First-principles data

| compound | symmetry | system | functional | remark | result | measured |
|---|---|---|---|---|---|---|
| Au2ZnSnS3Se | P1 | - | r²SCAN+SOC | - | electron band mass 0.57 m₀ | - |
| LaMo5 | P4/mmm | - | r2SCAN | - | bulk modulus B 147 GPa | - |
| zincblende cadmium monosulfide | F-43m | uniaxial [001] strain of -2% | HSE06 | - | calculated band gap 1.86 eV | unstrained CdS (zincblende, F-43m): band gap 2.4 eV (300 K, direct) |
| Ga3Al2N2Sb3 | I-4m2 | - | mBEEF | - | density of states N(E) averaged over approximately E_F ± 0.2 eV 0.299 states/eV per atom | - |
| Pt2Ge3SeTe4 | Imm2 | - | r2SCAN | - | wavenumber of the lowest-lying optical phonon at the Brillouin zone centre (negative if imaginary) 39.90 cm-1 | - |
| CaMgAu2In2 | P-3m1 | - | PBEsol | - | ΔE_f -0.52 eV/atom | - |
| Na2AgCl3 | Immm | - | r2SCAN | - | electron band mass 0.40 m₀ | - |
| PtF3 (platinum trifluoride) | R-3c | - | rMS-RPBEl | doubtful: it relaxed to a cell whose proportions differ from the given one's by over 8% | volume per atom 15.4 Å³ per atom | - |
| K2NaLiZn2Te4 | C222 | - | r2SCAN | - | density ρ 4.132 g/cm3; mean nearest-neighbour distance 2.942 angstrom; lattice parameter a 6.339 angstrom; b lattice parameter 15.00 angstrom; lattice parameter c 6.334 angstrom; average distance d_avg from Li to the 4 nearest atoms 2.700 angstrom | - |
| ZnSn3O4 | Pmm2 | - | HSE06 | doubtful: it includes the strain energy of another functional's geometry | ΔE_f -1.17 eV/atom | - |
| V2AgCu | P4mm | - | HSE06 | - | density of states N(E) averaged over approximately E_F ± 0.2 eV 0.606 states/eV per atom; average v_F 3.936 10⁵ m/s | - |
| RuCo5 | Cmmm | - | MACE-MPA-0 (machine-learned potential) | without LO-TO splitting | highest optical phonon frequency at Γ 217 cm-1 | - |
| K2CdGeSe4 | I-4 | - | LDA | - | reciprocal of the direction-averaged inverse hole effective mass 0.560 m₀ | - |
| TiSi2C3 | P3m1 | pressurized to 15 GPa | MS0 | - | calculated smallest direct gap 1.531 eV | - |
| Zr2P2O | C2/m | ε_biax = -2% in the (100) plane | PBEsol | without LO-TO splitting | highest optical phonon frequency at Γ 599 cm-1 | - |
| ε-dititanium nitride | P4_2/mnm | ε_biax = -2% in the (110) plane | PBEsol | - | calculated band gap 0.00 eV | - |